amorphous InGaZnO4 of low density (5.24 g/cm³), Ga atom (neighbours O at 1.81, 1.82 and 1.85 Å; nearest metal Ga at 3.12 Å; 1.74 Å from the defect) with the most spin in its sphere at an O vacancy (charge +1; the missing O was bonded to 2 Ga and 2 Zn; nearest metals Ga at 1.7 Å, Ga at 1.9 Å, Zn at 2.5 Å, Zn at 3.3 Å and Zn at 3.7 Å); DFT-r2SCAN (remark: not checked against measurements; a learned potential made the glass; this method's Ga and In couplings were 30 to 70% too small in two measured radicals; the isotropic part lacks core polarization; this form is never the stable one in HSE06); isotropic hyperfine coupling a_iso of gallium-69: 1016 MHz; smallest-magnitude ⁶⁹Ga A-tensor principal value: 960 MHz; intermediate-magnitude principal value of the ⁶⁹Ga hyperfine tensor: 964 MHz; largest-magnitude principal value of the ⁶⁹Ga hyperfine tensor: 1125 MHz
non-crystalline Ga2O3, Ga atom (neighbours O at 1.82, 1.84, 1.84 and 1.87 Å; nearest metal Ga at 3.06 Å; 4.54 Å from the defect) at an O vacancy (charge +1; the missing O was bonded to 3 Ga; nearest metals Ga at 1.7 Å, Ga at 2.5 Å, Ga at 2.6 Å, Ga at 3.6 Å and Ga at 3.6 Å); LAK on r2SCAN geometries (remark: not checked against measurements; a learned potential made the glass; the isotropic part lacks core polarization; this form is never the stable one in HSE06); isotropic hyperfine coupling a_iso of gallium-69: 46.2 MHz; smallest-magnitude ⁶⁹Ga A-tensor principal value: 44.0 MHz; intermediate-magnitude principal value of the ⁶⁹Ga hyperfine tensor: 44.4 MHz; largest-magnitude principal value of the ⁶⁹Ga hyperfine tensor: 50.3 MHz